First-principles data

DFT (PBEsol) gives Ga at the Sn position in In₃Sn (space group P4/mmm, no. 123) (substitution level 1/8) (remark: doubtful: the cells may differ in a second way, such as a distortion that only some of them made, so their differences needn't come from the stated change) a unit cell dimension a of 4.868 Å and a c lattice constant of 4.306 Å. hybrid DFT (HSE06) gives Sc2SnO2 (space group I4/mmm) (remark: doubtful: it includes the strain energy of another functional's geometry) a ΔEf of -2.61 eV atom⁻¹. DFT (PBEsol) gives a neutral missing Co atom (next to 12 Co) in TiCo₇ (space group Fm3̄m, no. 225) (32 atoms per supercell) a DOS within ~0.4 eV of EF of 1.237 states/eV per atom, a spin polarisation near the Fermi level of -44.60 %, a total spin moment per cell of 35.34 μB and a maximum site-projected spin moment of 1.651 μB. DFT (r2SCAN) gives CaIrCoSi₂(100) (space group I4̄m2, no. 119) (7.9 Å thick film) a surface energy σ of 1.94 J/m2. MACE-MPA-0 (machine-learned potential) gives Pd₂Ni₂AgIn₅ (space group P3m1, no. 156) a ΔEf of -0.26 eV atom⁻¹. DFT (r2SCAN) gives a neutral missing Zn atom (next to 4 Se) in Hg₂Zn₃Se₄Te (space group R3m, no. 160) (vs. pure elements, 40 atoms/cell) a defect formation energy of 3.08 eV. hybrid DFT (HSE06) gives the (10-10) surface of K2HfH6 (space group P-62m) (5.4 Å film) a calculated Eg (direct) of 3.739 eV. DFT (r2SCAN) predicts that a neutral missing La atom in LaRuCoB₂ (space group I4̄m2, no. 119) (vs. pure elements, 25 atoms/cell) has a defect formation energy of 3.96 eV. vdW-DF3-opt1 predicts that Rh₂Al₃(101̄0) (space group P3̄m1, no. 164) (10.8 Å thick film) (remark: doubtful) has a DOS within ~0.2 eV of EF of 0.474 states/eV per atom. r2SCAN+D3(BJ)-ATM gives Si substituting for O (4-fold site) in BaZrO3 (space group I4/mcm) (1 in 24) a total spin moment per cell of 2 μB and a maximum site-projected spin moment of 0.740 μB. DFT (r2SCAN) predicts that TeO₂(010) (space group Fdd2, no. 43) (13.2 Å thick film) has an IP of 6.16 eV. DFT (PBEsol) gives SnSi₂N₄ (space group Cc, no. 9) a calculated widest band gap in the vicinity of the Fermi level of 2.105 eV and a calculated E_LUMO − E_HOMO of 2.105 eV. MS-B86bl predicts that Cu₈Sn(110) (space group I4/mmm, no. 139) (11.0 Å thick film) (remark: doubtful: it includes the strain energy of another functional's geometry) has a surface energy σ of 1.68 J/m2. EV93 gives the (010) surface of MgCdS2 (space group Pna21) (4.1 Å film) an E_vac − E_CBM of 2.96 eV. DFT (r2SCAN) gives Ti2In2AgAl3 (space group Pmmm) a unit cell dimension a of 4.057 Å, a cell length b of 4.152 Å, a c lattice constant of 8.270 Å, a ρ of 6.130 g cm⁻³, an average nearest-neighbor distance of 2.846 Å and an average bond length from Ag to its 12 closest atoms of 2.933 Å. DFT (PBEsol) gives Si at the O position in rhombohedral BaTiO₃ (space group R3m, no. 160) (substitution level 1/21) an energy of substitution of 9.77 eV. DFT (PBEsol) predicts that Sn at the Ga position (site 1 of 3) in FeGa (space group R3̄m, no. 166) (substitution level 1/13) has a unit cell dimension a of 12.32 Å, a c lattice constant of 7.636 Å, an avg. dopant–NN distance (12 neighbors) of 2.592 Å and a relative change in volume per atom of 2.265 %. DFT (PBEsol) gives CuV₂O₆ (space group P1̄, no. 2) a magnetization M of 0.11 μB per atom. SevenNet-l3i5 (machine-learned potential) predicts that Nb4CoRh3 (space group Fmm2) has a ΔEf of -0.30 eV atom⁻¹. DFT (r2SCAN) predicts that a neutral missing Al atom (site 1 of 3) in In₄Al₃As₄Sb₃ (space group Imm2, no. 44) (28 atoms per supercell) has an average displacement of first-nearest-neighbor atoms away from the defect site of -0.240 Å and a largest displacement of a host atom of 0.392 Å. DFT (PBEsol) predicts that Sr₆Pt₂Au(101̄0) (space group P3̄1m, no. 162) (12.9 Å thick film) has a surface energy σ of 0.68 J/m2. DFT (PBEsol) predicts that a neutral Li interstitial in NaLiY2F8 (space group Cmcm) (24-atom cell) (remark: doubtful: two programs disagree under PBEsol) has a total spin moment per cell of 1 μB. DFT (PBEsol) predicts that Hf substituting for Sr in Sr2Pt3NiAl4 (space group C222) (1 in 6) has an energy of substitution of 0.96 eV. vdW-DF2 gives Mg₂NiGa₃(010) (space group Cmcm, no. 63) (4.2 Å thick film) (remark: doubtful) a DOS within ~0.2 eV of EF of 0.547 states/eV per atom.